DFT results

Calculations on V₃SiB₄ in #166 with r²SCAN yield a bulk modulus B_0 of 227 GPa. Calculations on NaTe in #14 with r2SCAN+rVV10 yield an atomic volume of 29.0 Å³ per atom. Calculations on BaPr₂PdO₅ in #127 with GGA-PBE yield a ΔE_f of -2.54 eV per atom. Calculations on Gd₄GeO₄ in #87 with r²SCAN yield a density ρ of 7.69 g/cm^3, an energy above the lowest-energy combination of other phases of 21 meV atom⁻¹ and an E_coh per atom of 6.46 eV per atom. Calculations on MgFeCrO₄ in #74 with r2SCAN+U yield a site magnetic moment (max.) of 4.01 μB, a μ_0M of 0.31 T and an energy change from FM to the most stable non-FM ordering of -38 meV per magnetic atom. Calculations on (N₂S₃)(HSO₄) in #2 with r2SCAN+D4 yield a ΔE_f of -0.49 eV per atom. With r2SCAN+U, we obtain for NbMo2F9 in P-3m1 a ΔE_f of -2.83 eV per atom. Calculations on CsLiMoO₄ (cesium lithium molybdate) in #9 with r2SCANh yield an atomic volume of 20.3 Å³ per atom.